DFT results

[transition-state theory with Eckart tunneling on PBE0-D3(BJ)//ωB97X-D3(BJ)] gas-phase ligand-exchange reaction TaH3(CH3O)2 + SiH4 → TaH4(CH3O) + SiH3OCH3 (remark: not checked against measurements; in ωB97M-V at 300 °C it's limited by the products' separation, so only an upper bound): base-10 logarithm of the limiting high-pressure rate constant k_∞ in cm³ molecule⁻¹ s⁻¹ at 100 °C = -25.8, base-10 logarithm of the limiting high-pressure rate constant k_∞ in cm³ molecule⁻¹ s⁻¹ at 200 °C = -21.9, base-10 logarithm of the limiting high-pressure rate constant k_∞ in cm³ molecule⁻¹ s⁻¹ at 300 °C = -19.4, base-10 logarithm of the limiting high-pressure rate constant k_∞ in cm³ molecule⁻¹ s⁻¹ at 400 °C = -17.9
[transition-state theory with Eckart tunneling on r²SCAN-D4//ωB97X-D3(BJ)] protonolysis reaction Al(CH3)3 + (CH3)2NNH2 → Al(CH3N(CH3)NH)(CH3)2 + CH4 in the gas phase (remark: the same calculation in ωB97M-V missed its lab check on rates): base-10 logarithm of the limiting high-pressure rate constant k_∞ in cm³ molecule⁻¹ s⁻¹ at 100 °C = -14.5, base-10 logarithm of the limiting high-pressure rate constant k_∞ in cm³ molecule⁻¹ s⁻¹ at 200 °C = -14.6, base-10 logarithm of the limiting high-pressure rate constant k_∞ in cm³ molecule⁻¹ s⁻¹ at 300 °C = -14.6, base-10 logarithm of the limiting high-pressure rate constant k_∞ in cm³ molecule⁻¹ s⁻¹ at 400 °C = -14.6